DFT results

We ran HSE06 on r2SCAN geometries on an H atom (of a hydroxyl; nearest O at 0.973 and 1.90 Å; its O has Ga at 2.02 Å (which has 5 O), Ga at 2.03 Å (5 O)) at interstitial H (charge -1; as a hydroxyl; nearest metals Ga at 2.3 Å, Ga at 2.5 Å, Ga at 2.6 Å, Ga at 2.7 Å and Ga at 2.9 Å) in amorphous In-Ga oxide (In:Ga = 1:5) (remark: such values missed their lab check, which had only other elements; a learned potential made the glass; metals trap two of the electrons, and in HSE06 such forms are almost never as stable as charge +1; includes a lasting rearrangement of the glass) and found that its ²H quadrupole coupling constant C_Q is 0.270 MHz and its ηQ is 0.05.
We ran HSE06 (relaxed in HSE06) on the chlorine-on-oxygen substitutional defect in InGaZnO4 (amorphous, 3 K/ps cooling) (at an O site originally bonded to Ga at 1.88 Å, Zn at 2.02 Å, Zn at 2.10 Å, In at 2.29 Å) (remark: a learned potential made the glass; not checked against measurements; one site in one model; includes a lasting rearrangement of the glass) and found that its Fermi level, counted upwards from the conduction band minimum, at which the ion takes two electrons and parts into a neutral O vacancy and a distant ion (charge +1) is 0.59 eV.
We ran DFT-PBEsol on the band of the bend of SiH bonded to three Si (2 modes per cell) at the reacting site before the step O-H* + O-HfCl3* → (O)2HfCl2* + HCl (earlier: HfCl4 binds at O-H and loses Cl as HCl) on 2×1-reconstructed (100) face of silicon with each row consisting of identically oriented OH–Si–Si–H dimers (1.2 nm² cell) (remark: not checked against measurements) and found that its per-cell infrared absorption intensity for light polarized normal to the surface is 0.6 km/mol.
We ran r2SCAN+rVV10 on the reaction O-Co(C5H5)* + H2 → O-CoH* + CpH (co-reactant's ligand exchange; following O-H* + CoCp2 → O-Co(C5H5)* + CpH; the grafted Co is bonded to one O and one OH of the surface) on α-cristobalite SiO2(101) with 4.9 single silanols per nm² (1.63 nm² cell) (remark: the reference surface isn't in its lowest form) and found that its d(H–C) at the TS (bond formed) is 1.47 Å, its d(Co–H) at the TS (bond formed) is 1.46 Å, its TS bond length of the H–H bond that is cleaved is 1.98 Å, its TS bond length r(Co–C), shortest of 5 bonds broken in the reaction is 2.03 Å, its length of the longest of 5 scissile Co–C bonds in the TS geometry is 2.16 Å and its lower limit of the transition-state imaginary frequency is 638 1/cm.
We ran DD-r2SCAN on Co on Ti's site in rutile TiO2 [P42/mnm] (net spin 1 μB at charge 0 and 2 μB at charge -1, in a metastable form at charge -1) (remark: the same atoms are lower as another defect; a lower electronic state was found; depends on the cell's size; such values missed their lab check) and found that its relaxation energy in charge state 0, from the equilibrium geometry of charge state -1 is 0.97 eV, its mean number of phonons emitted (Huang–Rhys factor) on relaxing in charge state 0 from the charge -1 geometry is 28, its effective mode energy in charge state 0, one-dimensional 0/-1 configuration coordinate is 28 meV, its relaxation energy in charge state -1, from the equilibrium geometry of charge state 0 is 1.09 eV, its mean number of phonons emitted (Huang–Rhys factor) on relaxing in charge state -1 from the charge 0 geometry is 30 and its effective mode energy in charge state -1, one-dimensional 0/-1 configuration coordinate is 31 meV.
We ran r2SCAN on HSE06 geometries on a N substitutional on O neighboring a Cl substitutional on O in β-Ga2O3 (charge +1, spin 1/2, on the O site with 3 Ga at a mean 1.91 Å and the O site with 3 Ga at a mean 1.87 Å, about C1 symmetry, nucleus: N with 3 Ga at 1.89 to 1.93 Å, part of the defect and with the most spin) and found that its quadrupolar coupling constant CQ for nitrogen-14 is 3.96 MHz and its spin density integrated over the atom's Voronoi cell is 0.871 electrons.
We ran HSE06 on r2SCAN geometries on a Ga atom (bonded to 5 O; 3.70 Å from the defect) at an O vacancy holding one H (charge -1; as H on metal; the missing O was bonded to 1 In and 3 Ga; nearest metals Ga at 1.4 Å, Ga at 2.0 Å, Ga at 2.3 Å, In at 3.1 Å and Ga at 3.3 Å) in a-In-Ga-O (cation ratio In:Ga = 1:2) (remark: such values missed their lab check; a learned potential made the glass; metals trap two of the electrons, and in HSE06 such forms are almost never as stable as charge +1) and found that its ⁷¹Ga C_Q is 16.5 MHz.
When rock salt-type AlN:Zn,Ge (12.5% Zn, 12.5% Ge, relative to all cations) (stress-free, one quasi-random Al36Zn6Ge6N48 cell) is calculated with HSE06 on r2SCAN+rVV10 geometries (remark: not checked against measurements), the valence-band maximum relative to that of the wurtzite phase, aligned at the anions is 0.19 eV and the CBM relative to wurtzite CBM (aligned at the anions) is 0.02 eV.
When H2 on Ru(10-15) with 1.8 DMBD nm⁻² preadsorbed (1.69 nm² cell, dmbd: 2,3-dimethylbutadiene) is calculated with rev-vdW-DF2 (remark: an adsorbed state may be short-lived; it may split as it lands), the d_min(H–Ru), adsorbate H to surface Ru is 1.73 Å and the intra-adsorbate H–H bond length is 0.96 Å.
When a Zn atom (bonded to 4 O; to 5 O without the defect; 2.17 Å from the defect) at an O vacancy with one H 3.7 Å away (charge +1; as H on metal; the missing O was bonded to 3 In and 2 Zn; the metals nearest to the vacant site are Zn at 2.2 Å, In at 2.2 Å, In at 2.3 Å, In at 2.5 Å and Zn at 2.5 Å) in amorphous In-Ga-Zn oxide (In:Ga:Zn = 2:1:3) is calculated with DFT-r2SCAN (remark: such values missed their lab check; a learned potential made the glass), the ⁶⁷Zn quadrupole coupling constant (C_Q) is 38.4 MHz and the ηQ is 0.34.
We ran DD-PBE0 on HSE06 geometries on C on O's site next to Sc on Hf's site in HfZrO4 [Pc] (polar orthorhombic phase, Hf and Zr in alternate (001) planes, charge 0, spin 1/2, on the O site with 2 Hf and 1 Zr at a mean 2.11 Å, about C1 symmetry, nucleus: Zr with 6 O at 2.04 to 2.34 Å and 1 C at 2.36 Å, 2.36 Å from the atom with the most spin) (remark: this charge is never the stable one; the isotropic part lacks core polarization) and found that its ⁹¹Zr anisotropic hyperfine coupling constant b (A∥ = a + 2b) is -8.90 MHz.
When solid Fe(C8H7F3NOS)2(OtBu) (C8H7F3NOS has SMILES Cc1nc(C=C([O-])C(F)(F)F)sc1C) (molecular crystal, space group P-1, 2 formula units per primitive cell) is calculated with rev-vdW-DF2, the Γ-point frequency of the lowest optical branch is 26 1/cm.